Task: estimate the RPBE result for a Si dangling bond back-bonded to three O atoms near the interface of SiO2 on Si0.5Ge0.5(001) strained to Si (3.6 Å into the amorphous SiO2 from interface 2, total charge 0, reaction: Si• + H2S → Si-SH + H) (remark: one path at one site in one model; an end point may not be fully relaxed; no saddle lies above both ends; not checked against measurements).
Answer: transition-state energy relative to the isolated neutral dangling bond and gas-phase H2S 0.68 eV